{"compound": "HI on the mixed aluminum/scandium-terminated Al₃Sc (111) surface", "method": "rev-vdW-DF2", "minimum adsorbate–surface I–Sc distance [angstrom]": 3.03, "intramolecular I–H bond length of the adsorbed species [angstrom]": 1.67}